Computed values

r2SCAN+rVV10 predicts that Pd5TeSe12 (C2/m) has a DOS at the Fermi level (SOC included) of 0.17 per eV per atom.
r2SCAN+rVV10 gives Pt2SnSe6 (C2/m) a mean Bader effective charge QB of Pt of 0.19 e, a mean Bader effective charge QB of Sn of 1.34 e and a mean Bader effective charge QB of Se of -0.28 e.
r2SCAN predicts that Sc4Si3 (I-43d) has a reflectance at 450 nm of 45 %, a reflectance at 550 nm of 48 %, a reflectance at 633 nm of 49 % and a reflectance at 650 nm of 50 %.
r2SCAN shifted to the HSE06 gap gives RbSc(SO4)2 (P-3m1) an energy at which direct absorption first reaches 1 per micrometre of 6.40 eV, a theoretical absorption threshold measured from the band-gap energy of 0.22 eV, an energy at which direct absorption first reaches 10 per micrometre of 6.63 eV, a direct-transition absorption coefficient α(589 nm) of 0.00 per μm and an ideal solar conversion efficiency of a 0.5 micron thick PV cell without phonon-assisted absorption of 0.0 %.
r2SCAN predicts that ZrNi6Sn (P4/mmm) has a formation enthalpy of -0.28 eV per atom.
r2SCAN+rVV10 shifted to the HSE06 gap predicts that K3PrHo2Te6 (C2/m) has a refractive index along c* at a wavelength of 589 nm of 2.58, a refractive index along the b axis at 589 nm of 2.91 and a refractive index na at 589 nm of 2.91.
r2SCAN gives RhPtP (F-43m) a volume per atom of 14.6 Å^3/atom.
r2SCAN+rVV10 gives Tl3SmY2Se6 (C2/m) a volume per atom of 28.9 Å^3/atom.
r2SCAN gives Sr2PtAu (P4/mmm) a volume per atom of 26.1 Å^3/atom.
r2SCAN gives Rb2PaU3O12 (R-3m) a minimum U–O interatomic distance of 2.07 Å, a minimum Pa–O interatomic distance of 2.17 Å and a minimum Rb–O interatomic distance of 3.41 Å.
r2SCAN gives Bi3B6O14 (P1) a me* of 2.40 m_0.
r2SCAN predicts that Rb2TiTeO6 (R3) has a me* (∥ ab) of 0.66 m_0.